crystal	space group	system	theory	result
amorphous Te<sub>0.77</sub>Ga<sub>0.17</sub>In<sub>0.06</sub>	-	-	r2SCAN with HSE06's shift	calculated optical gap E<sub>opt</sub> from Tauc extrapolation 0.816 eV
MgTi<sub>2</sub>Pt<sub>2</sub>CuZn<sub>2</sub>	P-4m2	-	DFT (r2SCAN)	EFG asymmetry parameter η at the Zn site 0.06
VFe<sub>6</sub>Pd<sub>12</sub>	R-3	-	r2SCAN + spin-orbit coupling	m<sub>orb</sub>(V) for M ∥ c -0.005 μ_B; m<sub>orb</sub>(Fe) for M ∥ c 0.052 μ_B; m<sub>orb</sub>(V) for M ∥ a 0.002 μ_B; m<sub>orb</sub>(Fe) for M ∥ a 0.063 μ_B
MnPdAuZn	I-4m2	-	r2SCAN + spin-orbit coupling	m<sub>orb</sub>(Mn) for M ∥ c 0.014 μ_B; m<sub>orb</sub>(Pd) for M ∥ c 0.018 μ_B; m<sub>orb</sub>(Mn) for M ∥ a 0.006 μ_B; m<sub>orb</sub>(Pd) for M ∥ a 0.011 μ_B
AlB2-type tantalum diboride	P6/mmm	-	DFT (r2SCAN)	lowest plasmon energy 22.72 eV
MgRh3Ir2	C2/m	193Ir Mössbauer spectrum	DFT (r2SCAN)	ΔE<sub>Q</sub>(Ir) -0.68 mm/s; V<sub>zz</sub> at the Ir nucleus -3.96 ×10²¹ V/m²; EFG asymmetry parameter η at the Ir site 0.83
Pt<sub>2</sub>ZnSi<sub>2</sub>	C2/m	-	DFT (r2SCAN)	V<sub>zz</sub> at the Pt nucleus 16.0 ×10²¹ V/m²; EFG asymmetry parameter η at the Pt site 0.80
Pb<sub>2</sub>V<sub>2</sub>O<sub>5</sub>(SeO<sub>3</sub>)<sub>2</sub>	P-1	at the r²SCAN equilibrium geometry	evGW0	calculated lowest direct bandgap 4.57 eV